Computed values

- MgZr3Rh4 (R-3m), (11-20) surface, 6.8 Å film: HSE06 near-Fermi-level density of states (DOS, window half-width ≈ 0.2 eV) 0.519 states/eV per atom